Calculated properties

SiO2(101) (α-cristobalite, 4.9 NH2/nm²), band of the umbrella of CH3 bonded to C (3 modes per cell) at the reacting site after the step N-H* + Hf(NEtMe)4 → N-Hf(NEtMe)3* + HNEtMe, 1.6 nm² per periodic cell
functional: GGA-PBEsol
remark: not checked against measurements; one of several forms of this termination; the product may have lower forms; rough, from few k-points
infrared intensity per cell, sum of the two in-plane polarizations: 87 km/mol

clean Si(111)-2×2 with adatoms, band of the antisymmetric B-H stretch of BH2 bonded to Si (one mode per cell) at the reacting site after the step BH3(g) → BH2* + H* (at an adatom and the nearest rest atom (bare Si and bare Si)), 1.5 nm² cell
functional: rev-vdW-DF2
remark: not checked against measurements; the product may have lower forms
per-cell infrared absorption intensity for light polarized normal to the surface: 0.0 km/mol